Relaxed structures from a DFT study of W on Hf's site next to a vacancy of Hf in HfZrO4 (Pc); polar orthorhombic phase, Hf and Zr in alternate (001) planes

They can include metastable forms, forms that only their symmetry keeps from distorting, and reference structures, such as a clean host or a free molecule. Many lattices were held, and may come from another functional. Learned potentials proposed many of the starting structures, and made any amorphous part.

A supercell with the defect (22 Hf, 96 O, 1 W and 24 Zr atoms, charge -3, net moment 1 μB), relaxed in HSE06:
143
Lattice="-5.2731 -10.1022 5.0861 -5.25 5.0511 -10.1482 5.2808 -5.0511 -10.1641" pbc="T T T"
Zr -0.132 -1.169 -17.778
O -1.361 -4.864 -16.49
O -1.382 0.178 -16.494
O -0.702 -2.2 -15.971
Hf -2.422 -6.218 -15.224
Hf 0.225 -3.868 -15.226
Hf -2.435 -1.189 -15.229
O -3.807 -5.239 -13.973
O -1.176 -4.883 -13.978
O -3.813 -0.196 -13.957
O -1.174 0.179 -13.965
O -4.609 -7.967 -13.566
O 0.713 -2.837 -13.482
O -1.935 -7.234 -13.42
O -4.523 -2.855 -13.406
O -1.921 -2.194 -13.444
Zr -2.762 -8.933 -12.708
Zr -5.481 -6.202 -12.687
Zr -0.133 -6.225 -12.685
Zr -2.786 -3.869 -12.686
Zr -0.134 -1.177 -12.662
Zr -2.792 1.175 -12.691
Zr 2.479 -3.772 -12.587
O -4.028 -10.277 -11.437
O -1.408 -9.917 -11.447
O 1.223 -5.332 -11.402
O -4.032 -5.229 -11.407
O -1.4 -4.876 -11.41
O 3.857 -4.925 -11.411
O -4.067 -0.172 -11.401
O -1.485 0.164 -11.411
O 1.819 -2.949 -10.963
O -3.347 -7.895 -10.948
O -0.72 -7.263 -10.874
O -3.36 -2.858 -10.873
O -0.746 -2.188 -10.862
O -3.37 2.224 -10.876
O -5.964 -2.185 -10.821
O -5.899 -7.191 -10.696
Hf -2.432 -11.28 -10.176
Hf 2.806 -6.225 -10.16
Hf -5.045 -8.919 -10.114
Hf 0.189 -8.924 -10.149
Hf -2.439 -6.24 -10.135
Hf -5.078 -3.895 -10.142
Hf 0.241 -3.846 -10.144
Hf -2.468 -1.18 -10.149
Hf -5.099 1.171 -10.147
O -1.183 -9.955 -8.956
O -3.788 -10.282 -8.923
O -3.815 -5.221 -8.885
O 1.454 -5.235 -8.893
O -6.45 -4.863 -8.854
O -1.203 -4.894 -8.872
O 4.125 -4.808 -8.934
O -3.859 -0.191 -8.882
O -6.467 0.189 -8.873
O -1.271 0.211 -8.906
O -1.891 -12.294 -8.424
O -4.52 -7.907 -8.357
O 0.721 -7.92 -8.355
O -4.561 2.179 -8.353
O -1.917 -7.264 -8.344
O -7.2 -7.226 -8.287
O 3.347 -7.205 -8.348
O -4.553 -2.873 -8.327
O 0.678 -2.907 -8.293
O -7.182 -2.169 -8.315
O -1.929 -2.171 -8.348
Zr -0.126 -1.15 -7.651
Zr -0.175 -11.27 -7.617
Zr 2.488 -8.915 -7.609
Zr -5.404 -6.265 -7.607
Zr -0.161 -6.242 -7.597
Zr -8.038 -3.87 -7.601
Zr -2.769 -3.862 -7.603
Zr 2.471 -3.825 -7.58
Zr -5.411 -1.179 -7.607
Zr -2.787 1.175 -7.622
Zr -2.748 -8.997 -7.519
O -4.194 -10.117 -6.46
O -1.199 -9.82 -6.44
O -1.391 0.19 -6.351
O 1.3 -10.372 -6.332
O -4.047 -5.228 -6.33
O 1.218 -5.245 -6.325
O -9.375 -5.147 -6.296
O -6.685 -4.886 -6.322
O -1.417 -4.868 -6.317
O -4.021 -0.188 -6.33
O -0.594 -12.639 -6.037
O -3.321 -7.9 -5.767
O 1.916 -7.929 -5.812
O -5.98 -7.254 -5.783
O -3.345 -2.844 -5.778
O -5.989 -2.207 -5.794
O -0.711 -2.197 -5.774
O -3.351 2.199 -5.831
O -0.692 -7.216 -5.749
O -8.586 -2.934 -5.691
O 1.929 -2.913 -5.679
W 0.213 -13.954 -5.075
Hf -5.068 -8.966 -5.053
Hf 0.146 -8.991 -5.085
Hf -7.687 -6.249 -5.058
Hf -5.067 -3.872 -5.07
Hf 0.173 -3.877 -5.061
Hf -2.424 -1.151 -5.057
Hf -2.436 -6.246 -5.04
O -9.093 -5.248 -3.818
O -3.817 -5.2 -3.808
O -6.45 -4.872 -3.816
O -1.193 -4.868 -3.788
O -3.815 -0.154 -3.799
O -1.136 0.144 -3.831
O -4.001 -10.229 -3.74
O -1.13 -9.816 -3.707
O -4.532 -7.855 -3.297
O -7.203 -7.218 -3.265
O -4.573 -2.869 -3.26
O -1.945 -2.178 -3.258
O -1.936 -7.22 -3.241
O 0.67 -2.892 -3.237
O -1.92 -12.248 -2.825
Zr -2.79 -9.022 -2.613
Zr -0.167 -6.27 -2.528
Zr -5.401 -6.244 -2.534
Zr -2.783 -3.866 -2.518
Zr -0.173 -1.185 -2.526
O -4.019 -10.32 -1.213
O -1.405 -9.898 -1.211
O -4.06 -5.235 -1.248
O -1.444 -4.887 -1.24
O -3.342 -7.918 -0.746
O -5.977 -7.261 -0.747
O -3.35 -2.877 -0.701
O -0.744 -2.223 -0.72
Hf -2.432 -11.302 0.009
Hf -5.054 -8.923 0.014
Hf -2.477 -6.26 0.009
O -3.804 -10.306 1.313
O -3.838 -5.221 1.274
O -4.498 -7.896 1.748
